## AuAlSe₂ (P4₂/m, No. 84), conduction-band electrons
r²SCAN with spin–orbit coupling results
S at carrier concentration 1e+18 cm⁻³ and T = 900 K: -722 uV/K
S at carrier concentration 1e+19 cm⁻³ and T = 900 K: -524 uV/K
S at carrier concentration 1e+20 cm⁻³ and T = 900 K: -328 uV/K
S at carrier concentration 1e+21 cm⁻³ and T = 900 K: -147 uV/K

## MgCdSe2 (P-4m2), electrons
r²SCAN with spin–orbit coupling results
S at carrier concentration 1e+18 cm⁻³ and T = 900 K: -415 uV/K
S at carrier concentration 1e+19 cm⁻³ and T = 900 K: -225 uV/K
S at carrier concentration 1e+20 cm⁻³ and T = 900 K: -81 uV/K

## Ba₃SrTi₄O₁₂ (I4mm, No. 107), free holes
r²SCAN with spin–orbit coupling results
S at carrier concentration 1e+18 cm⁻³ and T = 900 K: 766 uV/K
S at carrier concentration 1e+19 cm⁻³ and T = 900 K: 568 uV/K
S at carrier concentration 1e+20 cm⁻³ and T = 900 K: 370 uV/K
S at carrier concentration 1e+21 cm⁻³ and T = 900 K: 182 uV/K

## Sr₂CrN₃ (P-1, No. 2), conduction-band electrons
HSE06 with spin–orbit coupling results
S at carrier concentration 1e+18 cm⁻³ and T = 900 K: -720 uV/K
S at carrier concentration 1e+19 cm⁻³ and T = 900 K: -522 uV/K
S at carrier concentration 1e+20 cm⁻³ and T = 900 K: -325 uV/K
S at carrier concentration 1e+21 cm⁻³ and T = 900 K: -139 uV/K

## BaIrIn₄ (Pmma, No. 51), free holes
HSE06 with spin–orbit coupling results
S at carrier concentration 1e+18 cm⁻³ and T = 900 K: 13 uV/K
S at carrier concentration 1e+19 cm⁻³ and T = 900 K: 13 uV/K
S at carrier concentration 1e+20 cm⁻³ and T = 900 K: 13 uV/K
S at carrier concentration 1e+21 cm⁻³ and T = 900 K: 11 uV/K

## ordered Sb₂Se₀.₇₅S₂.₂₅ (P-1, No. 2), conduction-band electrons
HSE06 results
S at carrier concentration 1e+18 cm⁻³ and T = 900 K: -629 uV/K
S at carrier concentration 1e+19 cm⁻³ and T = 900 K: -431 uV/K
S at carrier concentration 1e+20 cm⁻³ and T = 900 K: -234 uV/K
S at carrier concentration 1e+21 cm⁻³ and T = 900 K: -58 uV/K

## SbOF₃ (P-1, No. 2), free holes
HSE06 with spin–orbit coupling results
remark: The holes are so heavy that they may hop rather than move in bands, which the calculation assumes
S at carrier concentration 1e+18 cm⁻³ and T = 900 K: 832 uV/K
S at carrier concentration 1e+19 cm⁻³ and T = 900 K: 633 uV/K
S at carrier concentration 1e+20 cm⁻³ and T = 900 K: 435 uV/K
S at carrier concentration 1e+21 cm⁻³ and T = 900 K: 236 uV/K

## BaHfV2O8 (P-3m1), electrons
r²SCAN with spin–orbit coupling results
S at carrier concentration 1e+18 cm⁻³ and T = 900 K: -746 uV/K
S at carrier concentration 1e+19 cm⁻³ and T = 900 K: -548 uV/K
S at carrier concentration 1e+20 cm⁻³ and T = 900 K: -352 uV/K
S at carrier concentration 1e+21 cm⁻³ and T = 900 K: -171 uV/K